r²SCAN gives CoRh4 (I4/m) a bulk modulus of 249 GPa. r²SCAN predicts that YSi3 (Pm-3m) has a bulk modulus of 85 GPa. PBEsol gives RhCo6Pt (P-6m2) a bulk modulus of 245 GPa. MACE-MPA-0 (machine-learned potential) predicts that Ba1 Bi1 N3 (Pm-3m, no. 221) has a bulk modulus of 73 GPa.